Computed values

Within r²SCAN, PtAg5 (P-3m1) is found to have a volume of 17 Å³ per atom.

USbTe (P4/nmm) was studied in r²SCAN+rVV10, where its density equals 9.35 g/cm³, its energy above competing phases equals -136 meV/atom, its cohesive energy equals 4.70 eV/atom and its states at Fermi level equals 0.64 per eV per atom.